First-principles data

Formula	Space group	Functional	Result
Ta$_{2}$Nb$_{10}$RuAu$_{3}$	Pmmm, no. 47	r²SCAN	ε$_{2}$ at 0.5 eV excluding the intraband (Drude) term 128; ε$_{2}$ at 0.75 eV excluding the intraband (Drude) term 89; ε$_{2}$ at 1 eV excluding the intraband (Drude) term 65; ε$_{2}$ at 1.25 eV excluding the intraband (Drude) term 51; ε$_{2}$ at 1.5 eV excluding the intraband (Drude) term 45; ε$_{2}$ at 2 eV excluding the intraband (Drude) term 35
MgNi$_{7}$As$_{2}$	I4/mmm, no. 139	r²SCAN	ε$_{2}$ at 3 eV excluding the intraband (Drude) term 9.9; ε$_{2}$ at 5 eV excluding the intraband (Drude) term 5.7
Ca2Cu4Ga3	Cmce	r²SCAN	ε$_{2}$ at 0.5 eV excluding the intraband (Drude) term 98; ε$_{2}$ at 0.75 eV excluding the intraband (Drude) term 67; ε$_{2}$ at 1 eV excluding the intraband (Drude) term 53; ε$_{2}$ at 1.25 eV excluding the intraband (Drude) term 38; ε$_{2}$ at 1.5 eV excluding the intraband (Drude) term 25; ε$_{2}$ at 2 eV excluding the intraband (Drude) term 12
Li$_{5}$SnAs$_{3}$	C2/c, no. 15	r²SCAN	ε$_{2}$ at 3 eV excluding the intraband (Drude) term 5.0; ε$_{2}$ at 5 eV excluding the intraband (Drude) term 10
Ca$_{3}$Zn$_{2}$In	Cmmm, no. 65	r²SCAN	ε$_{2}$ at 3 eV excluding the intraband (Drude) term 6.5; ε$_{2}$ at 5 eV excluding the intraband (Drude) term 4.3
Zr$_{2}$Ru$_{3}$Al	P4/mmm, no. 123	r²SCAN	ε$_{2}$ at 0.5 eV excluding the intraband (Drude) term 23; ε$_{2}$ at 0.75 eV excluding the intraband (Drude) term 10; ε$_{2}$ at 1 eV excluding the intraband (Drude) term 7.9; ε$_{2}$ at 1.25 eV excluding the intraband (Drude) term 15; ε$_{2}$ at 1.5 eV excluding the intraband (Drude) term 19; ε$_{2}$ at 2 eV excluding the intraband (Drude) term 20
NbV2Rh	P42/mmc	r²SCAN	ε$_{2}$ at 3 eV excluding the intraband (Drude) term 18; ε$_{2}$ at 5 eV excluding the intraband (Drude) term 9.7
Li2Nd2Ge3	Cmcm	r²SCAN	ε$_{2}$ at 0.5 eV excluding the intraband (Drude) term 36; ε$_{2}$ at 0.75 eV excluding the intraband (Drude) term 26; ε$_{2}$ at 1 eV excluding the intraband (Drude) term 19; ε$_{2}$ at 1.25 eV excluding the intraband (Drude) term 15; ε$_{2}$ at 1.5 eV excluding the intraband (Drude) term 15; ε$_{2}$ at 2 eV excluding the intraband (Drude) term 19
LaPt$_{2}$ZnGa$_{2}$	P$\bar{3}$m1, no. 164	r²SCAN	ε$_{2}$ at 0.5 eV excluding the intraband (Drude) term 70; ε$_{2}$ at 0.75 eV excluding the intraband (Drude) term 34; ε$_{2}$ at 1 eV excluding the intraband (Drude) term 19; ε$_{2}$ at 1.25 eV excluding the intraband (Drude) term 17; ε$_{2}$ at 1.5 eV excluding the intraband (Drude) term 15; ε$_{2}$ at 2 eV excluding the intraband (Drude) term 14
Sc$_{2}$Zn$_{15}$Al$_{2}$	R$\bar{3}$m, no. 166	r²SCAN	ε$_{2}$ at 0.5 eV excluding the intraband (Drude) term 55; ε$_{2}$ at 0.75 eV excluding the intraband (Drude) term 50; ε$_{2}$ at 1 eV excluding the intraband (Drude) term 45; ε$_{2}$ at 1.25 eV excluding the intraband (Drude) term 38; ε$_{2}$ at 1.5 eV excluding the intraband (Drude) term 40; ε$_{2}$ at 2 eV excluding the intraband (Drude) term 33
Sr2Ag3InSn4	P-4m2	r²SCAN	ε$_{2}$ at 0.5 eV excluding the intraband (Drude) term 31; ε$_{2}$ at 0.75 eV excluding the intraband (Drude) term 23; ε$_{2}$ at 1 eV excluding the intraband (Drude) term 16; ε$_{2}$ at 1.25 eV excluding the intraband (Drude) term 16; ε$_{2}$ at 1.5 eV excluding the intraband (Drude) term 17; ε$_{2}$ at 2 eV excluding the intraband (Drude) term 19
ErAlGe	Cmcm, no. 63	r²SCAN	ε$_{2}$ at 0.5 eV excluding the intraband (Drude) term 21; ε$_{2}$ at 0.75 eV excluding the intraband (Drude) term 20; ε$_{2}$ at 1 eV excluding the intraband (Drude) term 29; ε$_{2}$ at 1.25 eV excluding the intraband (Drude) term 25; ε$_{2}$ at 1.5 eV excluding the intraband (Drude) term 21; ε$_{2}$ at 2 eV excluding the intraband (Drude) term 23
Sc$_{6}$AgZn$_{5}$	Cmmm, no. 65	r²SCAN	ε$_{2}$ at 3 eV excluding the intraband (Drude) term 10; ε$_{2}$ at 5 eV excluding the intraband (Drude) term 7.2
KAmS2	R-3m	r2SCAN+rVV10	ε$_{2}$ at 3 eV excluding the intraband (Drude) term 2.3; ε$_{2}$ at 5 eV excluding the intraband (Drude) term 4.3
PdPt$_{6}$Cu	Fm$\bar{3}$m, no. 225	r²SCAN	ε$_{2}$ at 3 eV excluding the intraband (Drude) term 9.7; ε$_{2}$ at 5 eV excluding the intraband (Drude) term 4.6
MgRh$_{2}$Si	Fm$\bar{3}$m, no. 225	r²SCAN	ε$_{2}$ at 3 eV excluding the intraband (Drude) term 8.3; ε$_{2}$ at 5 eV excluding the intraband (Drude) term 5.4